amorphous gallium zinc oxide with an atomic Ga:Zn ratio of 5:1, Ga atom (neighbours O at 1.84, 1.86, 1.87 and 1.94 Å; nearest metal Ga at 2.97 Å; 2.35 Å from the defect) at interstitial H (charge +1; as a hydroxyl; nearest metals Ga at 2.3 Å, Ga at 2.8 Å, Ga at 2.9 Å, Zn at 2.9 Å and Ga at 3.1 Å) by r²SCAN (remark: such values missed their lab check; a learned potential made the glass) => quadrupole coupling C_Q of ⁷¹Ga -14.0 MHz, field-gradient asymmetry η 0.87